- amorphous SiO₂ with 4.1 F/nm², etch step (*O)SiF3 + H(g) → *O• + SiHF3(g) (H• breaking the last Si-O back bond, from the Si side; once the site has reacted with 2 HF), at a site where one Si atom starts bonded to F at 1.56, F at 1.57, F at 1.57, O at 1.60 Å, 1.45 nm² cell: transition-state theory on ωB97M-V//r2SCAN+rVV10 (remark: r2SCAN+rVV10 missed its lab check on barriers; one patch of a glass that a learned potential made; one site of one small amorphous model; other bonds change too; semilocal DFT tends to lower or remove radicals' barriers; the products lie above the transition state; the surface is metastable, as it has a lower form) log10 of the reaction rate per free site (s⁻¹) from the gas at 1 Torr and 25 °C -31.1, log10 of the reaction rate per free site (s⁻¹) from the gas at 1 Torr and 250 °C -15.5, log10 of the reaction rate per free site (s⁻¹) from the gas at 1 Torr and 600 °C -7.3
- H-ended Ge(111), one H bonded to each top-layer Ge atom, reaction Ge-H* + InMe3 → Ge-InMe2* + CH4 (ligand exchange on a hydrogen-ended surface), 1.25 nm² cell: transition-state theory on r2SCAN+rVV10 (remark: not checked against measurements) log10 of the reaction rate per free site in s⁻¹ from the gas at 1 Torr and 100 °C -6.8, log10 of the reaction rate per free site in s⁻¹ from the gas at 1 Torr and 200 °C -5.4, log10 of the reaction rate per free site in s⁻¹ from the gas at 1 Torr and 300 °C -4.4, log10 of the reaction rate per free site in s⁻¹ from the gas at 1 Torr and 400 °C -3.7, log10 of the rate coefficient in s⁻¹ for crossing the barrier out of the adsorbed state at 100 °C 0.3, log10 of the rate coefficient in s⁻¹ for crossing the barrier out of the adsorbed state at 200 °C 2.8
- Si(111)(2×2) surface reconstructed with adatoms and rest atoms, no adsorbates, etch step CCl4(g) → CCl3 (on 1 Si) + Cl (on 1 Si) (CCl4 breaking its C-Cl bond), 1.54 nm² cell: transition-state theory on RPBE//r2SCAN+rVV10 (remark: not checked against measurements) log10 of the reaction rate per free site (s⁻¹) from the gas at 1 Torr and 250 °C -1.3, log10 of the reaction rate per free site (s⁻¹) from the gas at 1 Torr and 600 °C 0.2